## Ni2BaGe [Pmmn, #59]
r²SCAN results
electric field gradient Vzz at Ba: -18.0 ×10²¹ V/m²
asymmetry parameter η of the Ba EFG tensor: 0.12
unsigned quadrupole coupling constant (QCC) of Ba: 103 MHz
position of the highest-frequency peak in the barium NQR spectrum: 51.6 MHz
electric field gradient Vzz at Ni: 4.89 ×10²¹ V/m²
asymmetry parameter η of the Ni EFG tensor: 0.23

## CoFe14Ge [Cmmm, #65]
r²SCAN results
electric field gradient Vzz at Co: 6.28 ×10²¹ V/m²
asymmetry parameter η of the Co EFG tensor: 0.16
unsigned quadrupole coupling constant (QCC) of Co: 63.8 MHz
position of the highest-frequency peak in the cobalt NQR spectrum: 13.6 MHz
electric field gradient Vzz at Ge: -2.00 ×10²¹ V/m²
asymmetry parameter η of the Ge EFG tensor: 0.83

## MnTlICl2 [P21/m, #11]
r²SCAN+U+rVV10 results
electric field gradient Vzz at Tl: -3.24 ×10²¹ V/m²
asymmetry parameter η of the Tl EFG tensor: 1
electric field gradient Vzz at Mn: -4.77 ×10²¹ V/m²
asymmetry parameter η of the Mn EFG tensor: 0.53
unsigned quadrupole coupling constant (QCC) of Mn: 38.0 MHz
position of the highest-frequency peak in the manganese NQR spectrum: 10.9 MHz

## ScRbCl4 [Pbcn, #60]
r²SCAN+rVV10 results
electric field gradient Vzz at Rb: 2.17 ×10²¹ V/m²
asymmetry parameter η of the Rb EFG tensor: 0.90
unsigned quadrupole coupling constant (QCC) of Rb: 7.01 MHz
position of the highest-frequency peak in the rubidium NQR spectrum: 3.95 MHz
electric field gradient Vzz at Sc: 1.48 ×10²¹ V/m²
asymmetry parameter η of the Sc EFG tensor: 0.20

## InNiAgF6 [P-31c, #163]
r²SCAN+U results
electric field gradient Vzz at Ag: -0.03 ×10²¹ V/m²
asymmetry parameter η of the Ag EFG tensor: 0.00
electric field gradient Vzz at Ni: 0.32 ×10²¹ V/m²
asymmetry parameter η of the Ni EFG tensor: 0.00
unsigned quadrupole coupling constant (QCC) of Ni: 1.27 MHz
position of the highest-frequency peak in the nickel NQR spectrum: 0.635 MHz

## Tl2GaTiCl6 [P-1]
r²SCAN+U+rVV10 results
electric field gradient Vzz at Ti: 8.41 ×10²¹ V/m²
asymmetry parameter η of the Ti EFG tensor: 0.26
unsigned quadrupole coupling constant (QCC) of Ti: 50.2 MHz
position of the highest-frequency peak in the titanium NQR spectrum: 10.7 MHz

## Ga5CuMo2 [P-4m2, #115]
r²SCAN results
electric field gradient Vzz at Mo: -9.31 ×10²¹ V/m²
asymmetry parameter η of the Mo EFG tensor: 0.24
unsigned quadrupole coupling constant (QCC) of Mo: 4.96 MHz
position of the highest-frequency peak in the molybdenum NQR spectrum: 1.47 MHz
electric field gradient Vzz at Cu: -2.90 ×10²¹ V/m²
asymmetry parameter η of the Cu EFG tensor: 0.00

## Mn3I7Br [P3m1, #156]
r²SCAN+U+rVV10 results
electric field gradient Vzz at Mn: 0.33 ×10²¹ V/m²
asymmetry parameter η of the Mn EFG tensor: 0.54
unsigned quadrupole coupling constant (QCC) of Mn: 2.61 MHz
position of the highest-frequency peak in the manganese NQR spectrum: 0.746 MHz
electric field gradient Vzz at Br: -6.15 ×10²¹ V/m²
asymmetry parameter η of the Br EFG tensor: 0.00